DFT results

Compound & Case & Theory & Remark & Reaction energy, ΔE [eV] \\
\hline
oxygen vacancy near the SiO$_{2}$/Si(001) interface & 0.0 Å into the Si from interface 1, total charge +1, reaction: Si-H-Si → Si-Si + H on a nearby anion & hybrid DFT (HSE06) & one path at one site in one model; not checked against measurements & 0.28 \\
a regular Al-O bond near the interface of amorphous Al2O3 on amorphous In3GaZn2O8 & 0.0 Å into the amorphous Al2O3 from interface 1, total charge 0, reaction: among the atoms of Al-O + HF, a step that breaks Zn-O, Zn-O, O-H, O-Al and Al-O and forms Ga-O, Zn-O, Zn-O, Zn-O, O-H and Al-O & hybrid DFT (HSE06) & one path at one site in one model; may include a change elsewhere in the stack; not checked against measurements & -0.21 \\
oxygen vacancy near the Si$_{4}$O$_{5}$N$_{2}$/Si(001) interface & 0.3 Å into the amorphous Si4O5N2 from interface 1, total charge +1, reaction: Si-H-Si → Si-Si + H on a nearby anion & hybrid DFT (HSE06) & one path at one site in one model; an end point may not be fully relaxed; the path dips below its start; the products have a lower arrangement; not checked against measurements & 1.18 \\
near-interface oxygen vacancy in a-SiO$_{2}$/a-InGaZnO$_{4}$, structural model 2 & 0.5 Å into the amorphous InGaZnO4 from interface 2, total charge 0, reaction: among the atoms of the O vacancy + H2, a step that breaks In-Si, Zn-O and H-H and forms In-O, In-O, In-O, In-H, Zn-O, Zn-O and Si-H & DFT (r2SCAN) & one path at one site in one model; not checked against measurements & -1.00 \\
silicon dangling bond with two Si neighbors and one O neighbor, near the interface of a HfO$_{2}$/SiO$_{2}$ bilayer on Si(001) & 0.6 Å into the Si from interface 1, the upper (001) face of Si against SiO2, total charge -1, reaction: Si-H + H in a bond of the channel → bare Si + H2 & hybrid DFT (HSE06) & one path at one site in one model; the bonds that change differ from those named; an end point may not be fully relaxed; this method missed its lab check & -1.05 \\
Si dangling bond backed by two C and one N near the nitrided SiO2/4H-SiC(11-20) interface & 0.6 Å into the 4H-SiC from interface 2, total charge 0, reaction: Si• + H2 → Si-H + H & DFT (r2SCAN) & one path at one site in one model; the end was held apart, and is no minimum; the same calculation in HSE06 missed its lab check & 0.47 \\
N dangling bond (backed by two Si and one Ga) near the interface of Si$_{3}$N$_{4}$ on the polar faces of Al$_{0.25}$Ga$_{0.75}$N & 1.1 Å into the amorphous Si3N4 from interface 1, the metal face, (0001), of Al0.25Ga0.75N against Si3N4, total charge 0, reaction: N-H + H′2 → N-H′ + HH′ & r²SCAN+rVV10 & one path at one site in one model; an end point may not be fully relaxed; the path dips below its start; not checked against measurements & -0.20 \\
oxygen monovacancy in the near-interface region of HfO$_{2}$/SiO$_{2}$ on (001) Si$_{0.75}$Ge$_{0.25}$ under Si-matched in-plane strain & 2.6 Å into the amorphous SiO2 from interface 1, the upper (001) face of Si0.75Ge0.25 against SiO2, total charge 0, reaction: among the atoms of Si-Si + H2, a step that breaks H-H and forms Hf-O, Si-H and Si-H & r²SCAN+rVV10 & one path at one site in one model; the reactants have a lower arrangement; not checked against measurements & -2.32 \\
undercoordinated Si atom (two bonds to O, one to Si, one dangling) near the boundary between SiO$_{2}$ and the (110) surface of Si$_{0.75}$Ge$_{0.25}$ strained to a Si substrate & 1.4 Å into the amorphous SiO2 from interface 1, total charge 0, reaction: Si• + H2O → Si-OH + H & DFT (r2SCAN) & one path at one site in one model; the released atom ends up bonded, not free; an end point may not be fully relaxed; the path dips below its start; not checked against measurements & -0.67 \\
AsGaIn≡As• centre near the interface of Al$_{2}$O$_{3}$ on As-terminated In$_{0.5}$Ga$_{0.5}$As(001) & 1.4 Å into the In0.5Ga0.5As from interface 2, the lower As-terminated (001) face of In0.5Ga0.5As against Al2O3, total charge 0, reaction: among the atoms of As• + HCl, a step that breaks As-H and forms As-H & HISS & one path at one site in one model; the dangling bond's spin starts on another atom; not checked against measurements & -0.02 \\
V_O near the a-HfO$_{2}$/a-In$_{2}$O$_{3}$ interface & 1.0 Å into the amorphous HfO2 from interface 1, total charge 0, reaction: the O vacancy + H2 → 2 H on its cations & hybrid DFT (HSE06) & one path at one site in one model; an end point may not be fully relaxed; may include a change elsewhere in the stack; the path dips below its start; not checked against measurements & -1.11 \\
threefold-coordinated Ge with two O and one Ge neighbours and an unpaired dangling bond, near the GeO$_{2}$/Ge(001) interface (model 2) & 1.1 Å into the amorphous GeO2 from interface 1, total charge 0, reaction: Ge• + HF → Ge-F + H & LC-ωPBE & one path at one site in one model; an end point may not be fully relaxed; the path dips below its start; not checked against measurements & 0.84 \\